DFT results

Formula  Space group  Case  Theory  300 K Seebeck coefficient when doped to 1e+18 carriers per cubic centimeter [uV/K]  300 K Seebeck coefficient when doped to 1e+19 carriers per cubic centimeter [uV/K]  300 K Seebeck coefficient when doped to 1e+20 carriers per cubic centimeter [uV/K]  300 K Seebeck coefficient when doped to 1e+21 carriers per cubic centimeter [uV/K]
NaZnAs  P4/nmm  holes  HSE06 + spin-orbit coupling  449  273  152  56